Simulation summary

According to MEAM (force field), PdCu₄ (C2/m, no. 12) has a bulk modulus of 156 GPa.
At the SevenNet-l3i5 (machine-learned potential) level, Zn_Pt⁰ in SrPtCuZn (R3m, no. 160) (32-atom supercell, elemental reference states) shows a formation enthalpy of 1.24 eV.
At the PBEsol+DMFT level, MnFe2Ni (I4/mmm) shows a largest screened d-shell local moment in the paramagnetic phase of 1.593 μB and a largest instantaneous d-shell moment m_inst of 2.555 μB.
At the DFT-r2SCAN level, a (101)-oriented surface of RuCu₂Al₃ (P4/mmm, no. 123) (d_slab = 14.2 Å) shows a vacuum work function of 4.50 eV.
According to DFT-PBEsol, V₆GeAs (Pm3̄, no. 200) has a calculated energy band gap of 0.00 eV.
At the DFT-HSE06 level, AlInO₂ (I4mm, no. 107) shows a cell volume per atom of 15.0 Å³/atom.
According to DFT-r2SCAN, Re_Zr in BaZrO₃ (I4/mcm, no. 140) (1/6 substitution) has a ΔE_sub of 6.46 eV.
At the HSE06+D3(BJ) level, HfTe₂Se (Pm, no. 6) shows a cell volume per atom of 25.7 Å³/atom.